Simulation summary

| compound | system | method | remark | result |
|---|---|---|---|---|
| Mn substituting for Al at the coincidence interface of RuAl(110) with N-terminated TiN(111) | substituting on the most compressed Al site, one solute atom per 1.64 nm², matched at 13:21 surface cells, rotated by 11.3°, TiN strained by 1.7% and -1.2% | r2SCAN | not checked against measurements; an idealized interface, with no sites tried inside the TiN | E_seg relative to a substitutional site in bulk RuAl (negative if bound) -0.06 eV |
| Co on the Al sublattice at the Σ9 (221)[1-10] symmetric tilt GB of CsCl-ordered RuAl | segregation site: most open Al, boundary area per solute atom = 0.80 nm² | r2SCAN | not checked against measurements | E_seg relative to a substitutional site in bulk RuAl (negative if bound) 0.16 eV |
| chlorine substituted for ruthenium at the coincidence interface of RuAl(110) and oxygen-terminated alpha-quartz SiO2(0001) | areal solute density 1/1.26 nm⁻², commensurate 10:6 surface cells, θ = 0°, ε(SiO2) = 1.1%, -1% | PBEsol | not checked against measurements; an idealized interface, with no sites tried inside the SiO2; the partner has distorted; the interface was relaxed in a higher electronic state; the solute relaxes over 1 Å off that site | E_seg at the most stable segregation site, relative to a substitutional site in bulk RuAl (negative if bound) -4.84 eV |
| Ni substituting for Al at the coincidence interface of RuAl(110) with Si-terminated 3C-SiC(111) | substituting on the most compressed Al site, one solute atom per 1.64 nm², matched at 13:20 surface cells, rotated by 16.1°, SiC strained by 0.8% and -1.3% | r2SCAN | not checked against measurements; an idealized interface, with no sites tried inside the SiC | E_seg relative to a substitutional site in bulk RuAl (negative if bound) -0.04 eV |